{"compound": "AlCo₂Ti", "space_group": "#123", "method": "r²SCAN", "lowest optical phonon at the zone centre (negative if imaginary) [cm⁻¹]": 200.9}
{"compound": "ordered WGe₀.₅Si₀.₅O₄", "space_group": "#44", "method": "GGA-PBE", "density of states within about 0.4 eV of the Fermi level [states/eV per atom]": 0.367}